First-principles data

Within isotropic Eliashberg theory in r²SCAN, ZrNb$_2$C$_3$ in P$\bar{3}$m1 is found to have a superconducting transition temperature from isotropic Eliashberg theory of 10.5 K.

SnGe$_3$Se$_4$ in R3m was studied in r²SCAN+rVV10, where its E$_{form}$ equals -0.24 eV/atom.

Within r2SCAN meta-GGA, Pd$_5$Cu$_2$In$_2$ in Cmcm (spin-orbit: if heavy) is found to have an electrical resistivity of a square nanowire 8 nm wide at 300 K (r2SCAN, with any SOC correction) of 17.3 μΩ cm.

ZnAlSbTe in Pmn21 was studied in r2SCAN meta-GGA, where its magnetic moment per atom equals 0.00 μB per atom.

Within r2SCAN meta-GGA, La$_4$Sn$_5$Ge$_2$ in P2/m is found to have an atomic volume of 28.5 A^3/atom.

TmMgS$_2$ in Fd$\bar{3}$m was studied in r2SCAN meta-GGA, where its E$_{form}$ equals -1.83 eV/atom.

SmNiH4 in Cmcm was studied in r2SCAN meta-GGA, where its modulus of rigidity equals 56 GPa and its modulus of elasticity in tension equals 144 GPa.

Fe$_8$OsBe$_6$Si$_9$ in Cmmm was studied in r2SCAN meta-GGA, where its E$_{form}$ equals -0.24 eV/atom.